Simulation summary

SiH₄* + Cl* → SiH₃* + HCl* on Ru(0001) (5.9 Cl/nm² precoverage), surface cell area 1.02 nm²; harmonic transition-state theory on optB88-vdW//rev-vdW-DF2 (remark: the same calculation in rev-vdW-DF2 missed its lab check on clean surfaces' barriers; may be too fast, as any rise to the separated fragments isn't counted); log10 of the site-normalized backward rate constant in s⁻¹ at unit coverages, 300 °C: 3.9
Rh(CH₂CHCH₂)₂(CH₂CHCH)* dissociation into Rh(CH₂CHCH₂)₂* and CH₂CHCH* on Rh(100); harmonic transition-state theory on r2SCAN+rVV10//rev-vdW-DF2 (remark: the same calculation in rev-vdW-DF2 missed its lab check on barriers; the path may not begin at the reactant's pose); log10 of the site-normalized backward rate constant in s⁻¹ at unit coverages, 300 °C: 7.3
elementary step CH₃OH* → CH₃* + OH* on Ir(211) at an F precoverage of 12.8 nm⁻², surface cell area 1.09 nm²; harmonic transition-state theory on r2SCAN+rVV10//rev-vdW-DF2 (remark: the same calculation in rev-vdW-DF2 missed its lab check on clean surfaces' barriers; the layer rearranges into a higher form than its reference, and a lower one may exist; the barrier may be far too high, as the path may not begin at the reactant's lowest pose); log10 of the site-normalized backward rate constant in s⁻¹ at unit coverages, 300 °C: -1.0
N₂H₄* dissociation to NH₂NH* + H* on (CH₃)₃CN/Mo(321) with 3.0 (CH₃)₃CN species/nm², surface cell area 1.67 nm²; harmonic transition-state theory on optB88-vdW//rev-vdW-DF2 (remark: the same calculation in rev-vdW-DF2 missed its lab check on clean surfaces' barriers; the layer rearranges into a lower form than its reference; the layer has a lower arrangement that the search missed; the search may have missed a lower arrangement of the layer); log10 of the site-normalized backward rate constant in s⁻¹ at unit coverages, 300 °C: -0.9